LDA (VWN) run on CsNbO3 in R3m (remark: doubtful) finished: hole effective mass m_h* harmonically averaged over directions = 2.391 mₑ
HSE06 hybrid DFT run on Sr₄Sc₄In₃Ga in #107 finished: E_f = -0.4 eV atom⁻¹
PET-OMat-S (machine-learned potential) run on ScAlTa₂O₈ in #44 finished: bulk elastic modulus = 201 GPa
vdW-DF3-opt2 run on Hf₂LiGa in #225 finished: E_f = -0.1 eV atom⁻¹